Calculated properties

Calculations on [Mn(C2H2N3)(H2O)5]⁺ in aqueous solution (octahedral, sextet, ligand bound by 1 ring N; ligand, in any protonation state: 1,2,4-triazole) with ωB97M-V/SMD//B3LYP-D4 with no outer waters yield a HOMO energy of -9.182 eV, a LUMO energy (may be a diffuse state) of 0.442 eV, a continuum solvation energy of -372.9 kJ/mol and a dipole moment (about the center of mass) of 18.22 D.
With ωB97M-V/SMD//B3LYP-D4 with no outer waters, we obtain for [Fe(NH2OH)2(H2O)4]²⁺ dissolved in water (octahedral, quintet, ligand bound by 2 O on N, protonated at amine N ×2; ligand, in any protonation state: hydroxylamine) a HOMO energy of -8.483 eV, a LUMO energy (may be a diffuse state) of 0.425 eV, a continuum solvation energy of -846.6 kJ/mol and a dipole moment (about the center of mass) of 6.06 D.
With ωB97M-V/SMD//B3LYP-D4 with no outer waters, we obtain for [Ce(C2O4)2(H2O)4]⁻ dissolved in water (dodecahedral, doublet, ligand bound by 4 carboxyl O; ligand, in any protonation state: oxalate) a HOMO energy of -8.414 eV, a LUMO energy (may be a diffuse state) of 0.473 eV, a continuum solvation energy of -615.1 kJ/mol and a dipole moment (about the center of mass) of 36.36 D.
Calculations on the water-solvated [CrCl2(H2O)3] complex (square pyramidal, quintet) with ωB97M-V/SMD//B3LYP-D4 with no outer waters yield a HOMO energy of -8.392 eV, a LUMO energy (may be a diffuse state) of 0.399 eV, a continuum solvation energy of -121.4 kJ/mol and a dipole moment of 7.25 D.
With ωB97M-V/SMD//B3LYP-D4 with no outer waters, we obtain for [La(NH3)(OH)(H2O)7]²⁺ dissolved in water (tricapped trigonal prismatic, singlet) a HOMO energy of -10.373 eV, a LUMO energy (may be a diffuse state) of 0.282 eV, a continuum solvation energy of -919.8 kJ/mol and a dipole moment (about the center of mass) of 8.13 D.
With ωB97M-V/SMD//B3LYP-D4 with no outer waters, we obtain for [RuO2F2(OH)]⁻ dissolved in water (trigonal bipyramidal, triplet) a HOMO energy of -9.936 eV, a LUMO energy (may be a diffuse state) of -1.713 eV, a continuum solvation energy of -240.1 kJ/mol and a dipole moment (about the center of mass) of 2.89 D.
Calculations on [Fe(NH2OH)3(H2O)3]³⁺(aq) (octahedral, sextet, ligand bound by 3 O on N, protonated at amine N ×3; ligand, in any protonation state: hydroxylamine) with ωB97M-V/SMD//B3LYP-D4 with no outer waters yield a HOMO energy of -11.103 eV, a LUMO energy (may be a diffuse state) of -1.527 eV, a continuum solvation energy of -1756.2 kJ/mol and a dipole moment (about the center of mass) of 9.88 D.
With ωB97M-V/SMD//B3LYP-D4 with no outer waters, we obtain for [Ca(C2H4NO2)(H2O)5]⁺ in aqueous solution (pentagonal bipyramidal, singlet, ligand bound by 2 carboxyl O; ligand, in any protonation state: glycinate) a HOMO energy of -9.308 eV, a LUMO energy (may be a diffuse state) of 0.390 eV, a continuum solvation energy of -341.4 kJ/mol and a dipole moment (about the center of mass) of 15.10 D.
With ωB97M-V/SMD//B3LYP-D4 with no outer waters, we obtain for [Cu(C2H7NO)(H2O)4]²⁺ dissolved in water (octahedral, doublet, ligand bound by 1 alcohol OH and 1 amine N, protonated at coordinated alcohol O; ligand, in any protonation state: ethanolamine) a HOMO energy of -10.794 eV, a LUMO energy (may be a diffuse state) of -0.861 eV, a continuum solvation energy of -859.8 kJ/mol and a dipole moment (about the center of mass) of 4.48 D.
With ωB97M-V/SMD//B3LYP-D4 with no outer waters, we obtain for [B(HO2)(OH)3]⁻ dissolved in water (tetrahedral, singlet, ligand bound by 1 O, protonated at O; ligand, in any protonation state: peroxide) a HOMO energy of -9.760 eV, a LUMO energy (may be a diffuse state) of 0.831 eV, a continuum solvation energy of -309.8 kJ/mol and a dipole moment (about the center of mass) of 3.28 D.
With ωB97M-V/SMD//B3LYP-D4 with no outer waters, we obtain for the water-solvated [VO(C6H5O2)(OH)2] complex (tetrahedral, singlet, ligand bound by 1 phenolic O, protonated at phenolic O; ligand, in any protonation state: catecholate) a HOMO energy of -8.461 eV, a LUMO energy (may be a diffuse state) of -0.294 eV, a continuum solvation energy of -68.7 kJ/mol and a dipole moment of 3.07 D.
With ωB97M-V/SMD//B3LYP-D4 with no outer waters, we obtain for [Cu(NH3)5]²⁺ dissolved in water (square pyramidal, doublet) a HOMO energy of -9.702 eV, a LUMO energy (may be a diffuse state) of -0.147 eV, a continuum solvation energy of -813.2 kJ/mol and a dipole moment (about the center of mass) of 0.15 D.
With ωB97M-V/SMD//B3LYP-D4 with no outer waters, we obtain for aqueous [Ru(NH3)5(OH)]²⁺ (octahedral, doublet) a HOMO energy of -8.979 eV, a LUMO energy (may be a diffuse state) of -0.403 eV, a continuum solvation energy of -865.5 kJ/mol and a dipole moment (about the center of mass) of 8.92 D.
Calculations on [Ni(C2H3O3)(H2O)4]⁺ in aqueous solution (octahedral, triplet, ligand bound by 1 alcohol OH and 1 carboxyl O, protonated at coordinated alcohol O; ligand, in any protonation state: glycolate) with ωB97M-V/SMD//B3LYP-D4 with no outer waters yield a HOMO energy of -10.109 eV, a LUMO energy (may be a diffuse state) of 0.475 eV, a continuum solvation energy of -429.0 kJ/mol and a dipole moment (about the center of mass) of 18.27 D.
Calculations on [CeCl(H2O)7]²⁺ dissolved in water (dodecahedral, doublet) with ωB97M-V/SMD//B3LYP-D4 with no outer waters yield a HOMO energy of -9.265 eV, a LUMO energy (may be a diffuse state) of 0.202 eV, a continuum solvation energy of -1028.5 kJ/mol and a dipole moment (about the center of mass) of 20.99 D.
Calculations on water-solvated C6H5N3 (singlet, protonated at ring N; ligand, in any protonation state: benzotriazole) with ωB97M-V/SMD//B3LYP-D4 with no outer waters yield a HOMO energy of -8.981 eV, a LUMO energy (may be a diffuse state) of 0.652 eV, a continuum solvation energy of -43.2 kJ/mol and a dipole moment of 5.94 D.